Y3RuGa3Si2 in P-62m by DFT-r2SCAN → plasma frequency ωp 2.44 eV, rms electron group velocity at EF 3.56 ×10⁵ m/s, product of resistivity and mean free path 31.3 ×10⁻¹⁶ Ω m², lowest plasma frequency ωp 2.26 eV, ωp,max 2.77 eV, ρ0λ along the best axis 25.9 ×10⁻¹⁶ Ω m²
CuCrO2 in P63/mmc by r²SCAN+U → mean Cr spin magnetic moment including the spin polarization it induces 3 Bohr magnetons
Sr2MgIr3Sb4 in P-4m2, Mössbauer hyperfine parameters of 121Sb by DFT-r2SCAN → average Mössbauer isomer shift (IS) referenced to InSb 1.85 mm/s
Sr2Pd3In2 in C2/m by DFT-r2SCAN → nearest-neighbour Pd–In distance 2.72 Å, Pd–Pd nearest-neighbor distance 2.89 Å, nearest-neighbour Sr–Pd distance 3.16 Å